When Ag4Ge2Zr3 in P-62m, #189 is calculated with DFT (PBE), the E_f is -0.34 eV atom⁻¹.
We ran DFT (PBEsol) on GaO3Sc in Pnma, #62 and found that its E_f is -2.75 eV atom⁻¹.
We ran PW91 on Al3IrRh2 in Cmmm, #65 (remark: doubtful: it includes the strain energy of another functional's geometry) and found that its E_f is -1.04 eV atom⁻¹.
When Br6K2Se in Fm-3m, #225 is calculated with DFT (PBEsol), the E_f is -1.06 eV atom⁻¹.
When 24R-SiC in R3m is calculated with SCAN (remark: doubtful: it includes the strain energy of another functional's geometry), the E_f is -0.34 eV atom⁻¹. In experiments on SiC (phase not stated), the formation enthalpy is -65.3 kJ/mol, or -0.338 eV/atom (298 K, marked uncertain).
When O6PbSrTi2 in Amm2, #38 is calculated with DFT (PBE), the E_f is -2.73 eV atom⁻¹.
When PbSi5 in P3m1 is calculated with DFT (PBE), the E_f is 0.25 eV atom⁻¹.
When LaO8V2Y in I-4m2, #119 is calculated with DFT (PBEsol), the E_f is -3.11 eV atom⁻¹.
When FeLaSe3 in Pm-3m, #221 is calculated with SevenNet-l3i5 (machine-learned potential), the E_f is -0.87 eV atom⁻¹.
When Ag3PSe3 in R3c, #161 is calculated with AM05 (remark: doubtful: it includes the strain energy of another functional's geometry), the E_f is -0.01 eV atom⁻¹.
When AlAs2In2P5 in R3m, #160 is calculated with DFT (PBE) (remark: doubtful: it includes the strain energy of another functional's geometry), the E_f is -0.07 eV atom⁻¹.
We ran DFT (PBE) on O8Si2TiZr in I-4m2, #119 and found that its E_f is -2.95 eV atom⁻¹.
When MoO6S in P4/mbm, #127 is calculated with r2SCAN meta-GGA, the E_f is -1.00 eV atom⁻¹.
When B3 AlAs is calculated with r2SCAN meta-GGA, the E_f is -0.63 eV atom⁻¹. As measured, AlAs (F-43m) has a formation enthalpy of -27.8 kcal/mol (298 K).
We ran DFT (PBE) on CuCrHfSe4 in P2/m (remark: doubtful: it includes the strain energy of another functional's geometry) and found that its E_f is -0.73 eV atom⁻¹.
When AlMoN2 in P-3m1, #164 is calculated with vdW-DF-C09, the E_f is -1.12 eV atom⁻¹.